reaction Rh(acac)3* → Rh(CH3C(O)CHC(CH2)O)(acac)2* + H* on Rh(111) precovered with 5.7 CO per nm², 1.57 nm² cell, acac: acetylacetonate; optB88-vdW//rev-vdW-DF2 (remark: the same calculation in rev-vdW-DF2 missed its lab check on clean surfaces' barriers; any barrier to entering the layer is left out); TS energy vs. gas-phase reactant -2.24 eV